Simulation summary

r2SCAN+rVV10 run on W(NtBu)2(NMe2)2 adsorbed on chlorinated monoclinic HfO2(-111), with 2.3 terminal Cl and 6.9 bridging Cl per nm², 0.57 intact molecules per nm² finished: smallest interatomic distance between non-bonded adsorbate H and surface Cl atoms = 2.89 Å
PBE0-D3(BJ)//ωB97X-D3(BJ) run on Co(tmeda)Cl2 + AlH3 → CoH(tmeda)Cl + AlH2Cl ligand-transfer reaction in the gas phase, tmeda: tetramethylethylenediamine (remark: not checked against measurements) finished: ΔHr(T = 298 K) = 19.6 kJ/mol
r2SCAN+rVV10 run on Ca and Ge co-doped wurtzite GaN (25% and 25% of cation sites, respectively), unstressed, disorder represented by a single Ga24Ca12Ge12N48 quasirandom cell finished: (Z*11 + Z*22)/2 of Ga, mean, with axis 3 along c = 2.71 e, average cc component of the Born effective charge tensor of Ga = 2.79 e, (Z*11 + Z*22)/2 of Ca, mean, with axis 3 along c = 2.17 e, average cc component of the Born effective charge tensor of Ca = 2.28 e, (Z*11 + Z*22)/2 of Ge, mean, with axis 3 along c = 3.16 e, average cc component of the Born effective charge tensor of Ge = 3.18 e
LAK on r2SCAN geometries run on 3C-SiC (F-43m) with Sb on 3.12% of the C sites (1.5×10²¹ cm⁻³), periodic array of neutral dopants, at the undoped r2SCAN lattice, no spin-orbit coupling (remark: not checked against measurements) finished: EF − EC (undoped host with the same number of electrons in jellium) = 0.631 eV
PBEsol at r2SCAN's lattice run on C (Fd-3m), interstitial B, charge +1, Cs but nearly C2v symmetry, local vibrational mode: the 2nd highest of 2 (remark: the structure may be metastable in r2SCAN) finished: ω_harm = 1496 cm-1
transition-state theory on r2SCAN+rVV10 run on fluorosilicate glass (SiOF) with 7% F (modelled as Si36F8O68), reaction Si-F + H2O → Si-OH + HF of one molecule with one Si-F bond, at one 1.59 Å bond picked for a low transition state, with the attacked Si bonded to 1 F and 3 O, and the leaving F to 1 Si (remark: not checked against measurements; the glass is a bond-switching model; may be several orders of magnitude too high; no tunnelling or back reaction) finished: common logarithm of the rate constant in s⁻¹ at T = 25 °C, given a molecule neighboring the bond = -5.8, log10(r/s⁻¹) for the per-bond rate r at 25 °C and an equilibrium gas pressure of 1 bar = -6.4
HSE06+rVV10 on r2SCAN+rVV10 geometries run on one Ir atom on free-standing monolayer 1T-PtS2 with one S vacancy in the upper face, where it lands from above, in a periodic sheet of 47 atoms finished: HOMO level, with the atom-side vacuum level as zero = -6.82 eV, LUMO level, with the atom-side vacuum level as zero = -4.65 eV
r2SCAN on HSE06 geometries run on Si2N2O (Cmc21), B on Si's site, charge 0, spin 1/2, about C1 symmetry, nucleus: N with 3 Si at 1.71 to 1.75 Å, 2.83 Å from the atom with the most spin finished: CQ(¹⁴N) = -2.00 MHz, Voronoi spin population of the atom = 0.038 electrons